Simulation summary

AlMe3 adsorbed on chlorinated rutile TiO2(110), with 2.6 terminal Cl and 2.6 bridging Cl per nm² (coverage 0.87 per nm², reacted: split into AlCH3 (on Cl and O) and C2H6 (unbound), 2 Al-C bonds opened and 1 C-C bond formed) was studied in RPBE-D3//r2SCAN+rVV10 (remark: not checked against measurements; electrons probably enter the slab's conduction band, so it's sensitive to the cell and method; depends on the slab's thickness; counts from the monomer, though the vapour can be largely dimers; other products may be lower), where its adsorption energy of the reacted state relative to the gas-phase molecule (negative if exothermic) equals -3.13 eV.

AlMe2(OiPr) adsorbed on Mo(110), with half a layer of O in threefold hollows (2×1) (coverage 0.89 per nm², reacted: split into AlC4H10O (on Mo and O) and CH3 (on Mo), 1 Al-C bond opened) was studied in r2SCAN+rVV10 (remark: not checked against measurements; counts from the monomer, though the vapour can be largely dimers; other products may be lower), where its adsorption energy of the reacted state relative to the gas-phase molecule (negative if exothermic) equals -3.25 eV.

SiHCl₃ adsorbed on the bare (111) facet of Ni (coverage 1.20 per nm², reacted: split into SiCl2 (on Ni), H (on Ni) and Cl (on Ni), 1 Si-H and 1 Si-Cl bonds opened) was studied in rev-vdW-DF2 (remark: the same calculation in r2SCAN+rVV10 missed its lab check; other products may be lower), where its adsorption energy of the reacted state relative to the gas-phase molecule (negative if exothermic) equals -2.50 eV.

trifluoroacetylacetone (enol) adsorbed on Si0.5Ge0.5(100)-(2×1), with one H on each dimer atom (coverage 0.82 per nm², reacted: C5H6O2F3 (with H from the surface, on Si)) was studied in RPBE-D3//r2SCAN+rVV10 (remark: not checked against measurements; one random arrangement of the alloy; other products may be lower), where its adsorption energy of the reacted state relative to the gas-phase molecule (negative if exothermic) equals -0.94 eV.

Within HSE06-D3//r2SCAN+rVV10, hexafluorobutadiene adsorbed on hydroxylated wurtzite ZnO(10-10), with 3.0 terminal OH, 3.0 bridging OH and 3.0 H2O per nm² (coverage 0.75 per nm², reacted: C4HOF6 (with OH from the surface, on Zn)) (remark: not checked against measurements; other products may be lower) is found to have an adsorption energy of the reacted state relative to the gas-phase molecule (negative if exothermic) of -1.08 eV.

BCl₃ adsorbed on the bare (110) facet of W (coverage 0.88 per nm², reacted: split into BCl (on W) and 2 × Cl (on W), 2 B-Cl bonds opened) was studied in r2SCAN+rVV10 (remark: this method missed its lab check; other products may be lower), where its adsorption energy of the reacted state relative to the gas-phase molecule (negative if exothermic) equals -4.75 eV.

RuCpEt(CO)2 adsorbed on Ru(0001), with a quarter layer of O in hcp hollows (2×2) (coverage 0.99 per nm², reacted: split into RuC7H5O2 (on Ru) and C2H5 (on Ru), 1 Ru-C bond opened) was studied in r2SCAN+rVV10 (remark: not checked against measurements; other products may be lower), where its adsorption energy of the reacted state relative to the gas-phase molecule (negative if exothermic) equals -3.54 eV.

Within ωB97M-V//r2SCAN+rVV10, AlMe2Cl adsorbed on fluorinated bixbyite In2O3(111), with 3.4 bridging F per nm² (coverage 0.56 per nm², reacted: split into AlC2H6 (on F and O) and Cl (on In), 1 Al-Cl bond opened) (remark: not checked against measurements; counts from the monomer, though the vapour can be largely dimers; other products may be lower) is found to have an adsorption energy of the reacted state relative to the gas-phase molecule (negative if exothermic) of -2.61 eV.

NO adsorption on OH- and H-covered Si(100)-2×1, one OH and one H per dimer, all OH on the same side of the row (coverage 0.85 per nm², reacted: its N on 2 Si, its O on 1 Si, inserted into a surface bond, and in the surface 2 Si-Si bonds opened) was studied in RPBE-D3//r2SCAN+rVV10 (remark: not checked against measurements; other products may be lower), where its adsorption energy of the reacted state relative to the gas-phase molecule (negative if exothermic) equals -1.24 eV.

SiH₂ on p(2×2)-O/Ir(111), 0.25 ML O in fcc hollows (coverage 0.98 per nm², reacted: split into SiH (on Ir and O) and H (on Ir), 1 Si-H bond opened) was studied in rev-vdW-DF2 (remark: not checked against measurements; other products may be lower), where its adsorption energy of the reacted state relative to the gas-phase molecule (negative if exothermic) equals -5.31 eV.

AlMe3 adsorbed on bare θ-TaN(0001), ending in Ta (coverage 1.12 per nm², reacted: split into AlC3H8 (on Ta) and H (on Ta), 1 C-H bond opened) was studied in rev-vdW-DF2 (remark: the same calculation in r2SCAN+rVV10 missed its lab check; counts from the monomer, though the vapour can be largely dimers; the surface is metastable, as it has a lower form; other products may be lower), where its adsorption energy of the reacted state relative to the gas-phase molecule (negative if exothermic) equals -4.03 eV.

Within RPBE-D3//r2SCAN+rVV10, atomic H adsorbed on Ge(100)-(2×1), with one OH and one H on each dimer, and every OH on the same side of the row (coverage 0.78 per nm², reacted: OH2 (with OH from the surface, unbound)) (remark: not checked against measurements; other products may be lower) is found to have an adsorption energy of the reacted state relative to the gas-phase molecule (negative if exothermic) of -1.94 eV.

Within rev-vdW-DF2//r2SCAN+rVV10, NH₂ adsorbate on the (101) surface of α-cristobalite SiO₂ bearing 2.4 Me3SiO– and 2.4 OH groups per nm² (coverage 0.61 per nm², reacted: its N on 1 Si, CH3 came loose from the slab, and in the surface 1 Si-C bond opened) (remark: not checked against measurements; one of several forms of this termination; other products may be lower) is found to have an adsorption energy of the reacted state relative to the gas-phase molecule (negative if exothermic) of -0.91 eV.

Si₂H₆ on clean NiSi(010) (Pnma setting, b the shortest axis) (coverage 0.89 per nm², reacted: split into Si2H4 (on Ni) and 2 × H (on Si), 2 Si-H bonds opened) was studied in rev-vdW-DF2 (remark: not checked against measurements; the thin slab distorts; the surface is metastable, as it has a lower form; other products may be lower), where its adsorption energy of the reacted state relative to the gas-phase molecule (negative if exothermic) equals -2.38 eV.

Within HSE06-D3//r2SCAN+rVV10, F₂ on amorphous Al₂O₃ bearing 7.2 nm⁻² F (coverage 0.90 per nm², reacted: split into 2 × F (on Al), 1 F-F bond opened) (remark: not checked against measurements; one small patch, and a learned potential made the glass; the surface is metastable, as it has a lower form; other products may be lower) is found to have an adsorption energy of the reacted state relative to the gas-phase molecule (negative if exothermic) of -3.10 eV.

trisilylamine adsorbed on bare TiN(100) (coverage 0.86 per nm², reacted: its N on 1 Ti, 2 of its Si on 1 N, 4 of its H on 1 Ti, rearranged, and in the adsorbate 1 Si-H bond opened and 1 Si-H bond formed) was studied in r2SCAN+rVV10 (remark: this method missed its lab check; other products may be lower), where its adsorption energy of the reacted state relative to the gas-phase molecule (negative if exothermic) equals -2.49 eV.

Within r2SCAN+rVV10, SiCl₄ on amorphous HfO₂ bearing 6.7 nm⁻² F (coverage 0.84 per nm², reacted: split into SiCl3 (on O) and Cl (on Hf), 1 Si-Cl bond opened) (remark: not checked against measurements; one small patch, and a learned potential made the glass; the surface is metastable, as it has a lower form; other products may be lower) is found to have an adsorption energy of the reacted state relative to the gas-phase molecule (negative if exothermic) of -1.38 eV.

adsorbed Cr(CO)₆ on clean RuAl(110) (coverage 1.00 per nm², reacted: split into CrC5O5 (on Al and Ru) and CO (on Al and Ru), 2 Cr-C bonds opened and 1 Cr-O bond formed) was studied in rev-vdW-DF2 (remark: the same calculation in r2SCAN+rVV10 missed its lab check; other products may be lower), where its adsorption energy of the reacted state relative to the gas-phase molecule (negative if exothermic) equals -3.85 eV.

Cl2 adsorbed on bare Co(0001) (coverage 1.19 per nm², reacted: split into 2 × Cl (on Co), 1 Cl-Cl bond opened) was studied in r2SCAN+rVV10 (remark: this method missed its lab check), where its adsorption energy of the reacted state relative to the gas-phase molecule (negative if exothermic) equals -5.26 eV.

InMe3 adsorbed on hydroxylated rutile SnO2(110), with 4.7 terminal OH and 4.7 bridging OH per nm² (coverage 0.78 per nm², reacted: split into InCH3 (on O) and C2H6 (unbound), 2 In-C bonds opened and 1 C-C bond formed) was studied in r2SCAN+rVV10 (remark: not checked against measurements; electrons probably enter the slab's conduction band, so it's sensitive to the cell and method; depends on the slab's thickness; other products may be lower), where its adsorption energy of the reacted state relative to the gas-phase molecule (negative if exothermic) equals -1.79 eV.

Within r2SCAN+rVV10, SnBr₄ adsorbed on the bare (111) facet of Cu (coverage 1.14 per nm², reacted: split into SnBr2 (on Cu) and 2 × Br (on Cu), 2 Br-Sn bonds opened) (remark: this method missed its lab check) is found to have an adsorption energy of the reacted state relative to the gas-phase molecule (negative if exothermic) of -4.36 eV.

HCl adsorption on GaN(0001) with F coverage of three quarters relative to the top Ga atoms (coverage 0.95 per nm², reacted: split into Cl (on Ga) and H (on F), 1 Cl-H bond opened) was studied in rev-vdW-DF2//r2SCAN+rVV10 (remark: not checked against measurements; the slab has an unscreened polarization field; other products may be lower), where its adsorption energy of the reacted state relative to the gas-phase molecule (negative if exothermic) equals -1.31 eV.

hexafluoroacetylacetone (enol) adsorbed on bare monoclinic ZrO2(-111) (coverage 0.75 per nm², reacted: split into C5HO2F6 (on Zr) and H (on O), 1 O-H bond opened) was studied in HSE06-D3//r2SCAN+rVV10 (remark: not checked against measurements; other products may be lower), where its adsorption energy of the reacted state relative to the gas-phase molecule (negative if exothermic) equals -2.67 eV.

Within vdW-DF2, H₂O adsorbed on the bare (110) facet of Nb (coverage 0.81 per nm², reacted: split into OH (on Nb) and H (on Nb), 1 O-H bond opened) (remark: the same calculation in r2SCAN+rVV10 missed its lab check; other products may be lower) is found to have an adsorption energy of the reacted state relative to the gas-phase molecule (negative if exothermic) of -2.78 eV.